At the PBEsol+DMFT level, Ta3Nb3Pt2 in R32 shows a largest lasting moment of a d shell in the paramagnet of 0.141 μB, a largest instantaneous moment of a d shell of 1.732 μB and a mass enhancement of the quasiparticles of 1.069.

According to PBEsol+DMFT, Co2FeAl in Fm-3m has a largest lasting moment of a d shell in the paramagnet of 2.564 μB and a largest instantaneous moment of a d shell of 2.776 μB.